Simulation summary

When sodium selenide (P-3m1) is calculated with HSE03, the calculated bandgap is 1.89 eV.